Relaxed structures from a DFT study of the aqueous oxidation of the Si-Si bond of Si(SiH3)(SnH3)(OH)-SiH3 (a cluster model of SiGeSn) by H2O2; 3 further explicit waters, multistep oxidation

They can include metastable forms and fragments. Learned potentials proposed many of the starting structures.

The reactants' complex (18 H, 6 O, 3 Si and 1 Sn atoms, singlet), relaxed in B3LYP-D4 in a continuum of water:
28
pbc="F F F"
O 0.602 1.152 0.719
Si -0.286 -0.003 1.548
Si 0.626 -0.153 3.704
Sn -0.129 -2.34 0.421
Si -2.559 0.592 1.631
O -0.475 2.273 -1.488
O 0.611 2.59 -2.382
O 2.376 0.761 -1.34
O -1.352 0.026 -2.557
O 1.115 -1.058 -2.984
H 0.159 1.615 -0.041
H 0.537 1.146 4.423
H 2.057 -0.558 3.644
H -0.124 -1.179 4.476
H -0.43 -3.583 1.574
H 1.428 -2.63 -0.247
H -1.281 -2.539 -0.841
H -2.771 1.896 2.317
H -3.117 0.69 0.256
H -3.304 -0.462 2.369
H -0.878 1.448 -1.904
H 1.341 1.997 -2.063
H 1.969 0.779 -0.444
H 3.327 0.906 -1.215
H -1.777 -0.51 -1.868
H -0.489 -0.432 -2.731
H 1.654 -0.484 -2.391
H 1.17 -1.941 -2.586

The products' complex (18 H, 6 O, 3 Si and 1 Sn atoms, singlet), relaxed in B3LYP-D4 in a continuum of water:
28
pbc="F F F"
O -1.418 -0.621 -0.763
Si 0.145 -1.162 -0.707
Si 0.484 -2.551 -2.57
Sn 0.592 -2.334 1.571
Si 2.512 0.974 -0.495
O -0.209 3.135 0.31
O 1.148 0.136 -0.865
O -0.406 1.414 2.414
O -1.551 1.967 -1.784
O -2.477 -0.124 1.601
H -1.579 1.028 -1.491
H 0.132 -1.849 -3.835
H 1.914 -2.956 -2.637
H -0.348 -3.778 -2.459
H -0.845 -2.979 2.26
H 1.706 -3.635 1.41
H 1.263 -1.239 2.717
H 2.544 1.284 0.954
H 3.705 0.163 -0.842
H 2.521 2.225 -1.284
H -0.722 2.766 -0.451
H -1.738 0.426 1.978
H 0.385 0.851 2.411
H -0.288 2.038 1.651
H -2.479 2.237 -1.859
H -0.641 3.976 0.522
H -1.874 -0.451 0.118
H -2.478 -0.94 2.126

An intermediate (18 H, 6 O, 3 Si and 1 Sn atoms, singlet), relaxed in B3LYP-D4 in a continuum of water:
28
pbc="F F F"
O -0.752 -1.45 -0.577
Si 0.473 -0.818 0.4
Si 0.133 1.258 1.433
Sn -1.361 -1.759 2.815
Si 1.964 -2.332 1.372
O 1.836 -1.225 -1.874
O 1.392 -0.172 -0.971
O 0.26 1.512 -2.604
O -1.921 0.227 -2.41
O 0.065 3.913 -1.699
H -1.395 -2.029 -0.141
H 0.865 2.381 0.775
H 0.607 1.171 2.838
H -1.312 1.607 1.426
H -0.8 -2.752 4.174
H -2.324 -0.628 3.786
H -2.718 -2.814 2.354
H 1.396 -3.706 1.396
H 3.281 -2.398 0.673
H 2.213 -1.898 2.772
H 1.025 -1.431 -2.379
H 0.797 0.951 -1.954
H -2.642 0.723 -1.991
H 0.198 2.466 -2.238
H -1.611 -0.419 -1.727
H 0.479 3.982 -0.822
H 0.532 4.562 -2.251
H -0.682 1.079 -2.578
